First-principles data

With r²SCAN+rVV10, we obtain for the Mg2Ge2As3P(100) surface in C2 a surface energy of 0.9 J/m2.

With r²SCAN, we obtain for Sm2Pd2In in P4/mbm (remark: 4f moments left out) a magnetic moment of 0.0 μB/atom.

With r²SCAN, we obtain for Zr4ZnGa3 in Pmm2 a bulk modulus of 120 GPa.

With r²SCAN, we obtain for Hf4ZrN5 in I4/m a density of 12.44 g/cm³, an energy above competing phases of 43 meV/atom, a cohesive energy of 7.40 eV/atom and a states at Fermi level of 0.30 per eV per atom.

Calculations on BeCdSi2As4 in I-4 with r²SCAN yield a lattice thermal conductivity along a at 300 K by the Boltzmann equation in r2SCAN of 17.90 W/(m K), a lattice thermal conductivity along b at 300 K by the Boltzmann equation in r2SCAN of 17.90 W/(m K), a lattice thermal conductivity along c at 300 K by the Boltzmann equation in r2SCAN of 14.43 W/(m K), a free path beyond which half of the heat is carried at 300 K by the Boltzmann equation in r2SCAN of 295.3 nm, a mean lattice thermal conductivity with one isotope of each element at 300 K by the Boltzmann equation in r2SCAN of 17.17 W/(m K) and a share of the heat-carrying phonons' scattering that is by four-phonon collisions at 300 K by the Boltzmann equation in r2SCAN of 8.8 %.

Calculations on SnAsTe3 in R3m with r²SCAN+rVV10 yield a bulk modulus of 34 GPa.

Calculations on ScGaO3 in P63cm with Boltzmann equation in the hybrid HSE06 yield a share of the lattice thermal conductivity that is tunnelling between modes at 300 K by the Boltzmann equation in HSE06 of 7.15 %, a ratio of the best direction's lattice thermal conductivity to the worst's at 300 K by the Boltzmann equation in HSE06 of 1.03, a lattice thermal conductivity in HSE06 at 300 K in the worst direction of 11.75 W/(m K), a mean width of the phonons, as a share of their frequency, at 300 K by the Boltzmann equation in HSE06 of 1.91 % and a mean lattice thermal conductivity at 300 K by the Boltzmann equation in HSE06 of 11.86 W/(m K).

With r²SCAN, we obtain for the L12 YAl3(210) surface a work function of 3.4 eV.

Calculations on Ho3N2Se in P-3m1 (spin-orbit: if heavy) with isotropic Eliashberg theory in r²SCAN yield a superconducting temperature by isotropic Eliashberg theory of 0.0 K.

Calculations on BaPd2O4 in I41/a with r²SCAN yield a magnetic moment of 0.3 μB/atom.

With r²SCAN, we obtain for SrTaF7 in P21/m a shear modulus of 31 GPa and a Young's modulus of 80 GPa.

With r²SCAN+rVV10, we obtain for the Fe2Zn(105) surface in I4/mmm a surface energy of 2.3 J/m2.

Calculations on CaAg2S2 in I41/amd with r²SCAN+rVV10 yield a magnetic moment of 0.0 μB/atom.

Calculations on monoclinic Cu2GeS3 (temperature: 300, mass of: Ge, mass: 160.0) with Boltzmann equation in r²SCAN, with Ge's mass set to 160 yield a share of the heat-carrying phonons' scattering that is by four-phonon collisions at 300 K by the Boltzmann equation in r2SCAN, with one element's mass changed of 15.0 %, a free path beyond which half of the heat is carried at 300 K by the Boltzmann equation in r2SCAN, with one element's mass changed of 156.8 nm, a lattice thermal conductivity along a at 300 K by the Boltzmann equation in r2SCAN, with one element's mass changed of 7.73 W/(m K), a lattice thermal conductivity along b at 300 K by the Boltzmann equation in r2SCAN, with one element's mass changed of 7.17 W/(m K) and a lattice thermal conductivity along c at 300 K by the Boltzmann equation in r2SCAN, with one element's mass changed of 7.40 W/(m K).

With Boltzmann equation in r²SCAN, we obtain for monoclinic Li2SnO3 in C2/c a mean width of the phonons, as a share of their frequency, at 300 K by the Boltzmann equation in r2SCAN of 13.27 %.

With r²SCAN, we obtain for cryolite-type Na3GaF6 a bulk modulus of 55 GPa.